PW91 predicts that In<sub>2</sub>GaAlSb<sub>4</sub> (P-42m) has a calculated energy band gap of 0.0 eV. LDA predicts that InAl<sub>2</sub>GaO<sub>6</sub> (Cm) has a calculated energy band gap of 2.5 eV.